HSE06 on r2SCAN+rVV10 geometries run on Pca2₁ ZrO2 with 12.5% Ti on the cation sites, clamped to the polar phase's (111) plane at -2% biaxial strain, in its own lowest orientation, one quasi-random Zr28Ti4O64 cell (remark: not checked against measurements) finished: computed bandgap energy (counting any defect levels) = 4.68 eV
DFT (LDA) run on layered hexagonal (held flat) AlN with B on 8.33% of the cation sites and Gd on 8.33% of the cation sites, stress-free, one quasi-random Al40B4Gd4N48 cell (remark: the same calculation in HSE06 missed its lab check; 4f levels left out) finished: computed bandgap energy (counting any defect levels) = 2.58 eV